When Na2HgSiS3Se (Cm) is calculated with DFT (PBEsol), the lowest optical phonon at the zone centre (negative if imaginary) is 47.41 cm⁻¹, the mean electronic relative permittivity is 5.805 and the long-wavelength refractive index (mean over directions) is 2.409.
When chalcopyrite-type zinc silicon phosphide is calculated with DFT (PBEsol), the lowest optical phonon at the zone centre (negative if imaginary) is 98.72 cm⁻¹.
We ran DFT (r2SCAN) on tetragonal Ba$_{3}$TiSe$_{5}$ (I4/mcm) and found that its lowest optical phonon at the zone centre (negative if imaginary) is 37.92 cm⁻¹.
We ran DFT (PBEsol) on triclinic Ca$_{2}$Sb$_{2}$O$_{7}$ (calcium pyroantimonate) (P$\bar{1}$) and found that its lowest optical phonon at the zone centre (negative if imaginary) is 61.62 cm⁻¹, its mean electronic relative permittivity is 3.654 and its long-wavelength refractive index (mean over directions) is 1.911.